According to r²SCAN, an O atom (bonded to 2 Ga and 1 Zn at 1.82 to 2.07 Å) in low-density amorphous InGaZnO4 (5.24 g/cm³) (pristine structure from quench run 2) (remark: such values missed their lab check; a learned potential made the glass; the sign means little, as η is near 1) has a quadrupole coupling C_Q of ¹⁷O of -4.69 MHz and a field-gradient asymmetry η of 0.93.